formula & symmetry & case & functional & remark & isotropic ⁷³Ge hyperfine constant [MHz] & ⁷³Ge axial hyperfine parameter b (defined by A∥ = a + 2b) [MHz] \\
\hline
diamond-cubic Ge & Fd-3m & Bi on Ge's site next to S on Ge's site, at the measured lattice, charge 0, spin 1/2, about Cs symmetry, nucleus: Ge with 3 Ge at 2.43 to 2.45 Å and 1 Bi at 2.72 Å, 6.18 Å from the atom with the most spin & r2SCAN on HSE06 geometries & this charge is never the stable one; sensitive to the k-mesh; rough, as it's sensitive to the k-mesh; the isotropic part lacks core polarization & -28.4 & -0.97 \\